Calculated properties

rhombohedral ordered SrZr0.2Ti0.8O3(01-12) surface in R-3m; band alignment in G0W0 (on r2SCAN's bands); E_vac − E_VBM at the G0W0 level: 6.85 eV; E_vac − E_CBM (G0W0, most stable face): 2.96 eV
monoclinic O7P2Ti(1 0 0) surface in P21; band alignment in G0W0 (on r2SCAN's bands); E_vac − E_VBM at the G0W0 level: 10.73 eV; E_vac − E_CBM (G0W0, most stable face): 5.00 eV
orthorhombic GeO(1 0 0) surface in Pnma; band alignment in G0W0 (on r2SCAN's bands); E_vac − E_VBM at the G0W0 level: 5.85 eV; E_vac − E_CBM (G0W0, most stable face): 3.36 eV
trigonal CaO6PbTe(0001) surface in P312; band alignment in G0W0 (on r2SCAN's bands); E_vac − E_VBM at the G0W0 level: 7.39 eV; E_vac − E_CBM (G0W0, most stable face): 3.47 eV
tetragonal BiIO2Pb(1 0 7) surface in I4mm; band alignment in G0W0 (on r2SCAN's bands); E_vac − E_VBM at the G0W0 level: 6.39 eV; E_vac − E_CBM (G0W0, most stable face): 3.59 eV
BaNiTeO6 in P312, (11-22) surface; band alignment in G0W0 (on r2SCAN's bands); E_vac − E_VBM at the G0W0 level: 7.23 eV; E_vac − E_CBM (G0W0, most stable face): 4.35 eV
BaBiO2Br in P4/nmm, (001) surface; band alignment in G0W0 (on r2SCAN's bands); E_vac − E_VBM at the G0W0 level: 7.56 eV; E_vac − E_CBM (G0W0, most stable face): 4.80 eV
NbO2Br in P21/m, (001) surface; band alignment in G0W0 (on r2SCAN's bands); E_vac − E_VBM at the G0W0 level: 8.59 eV; G0W0 electron affinity: 5.18 eV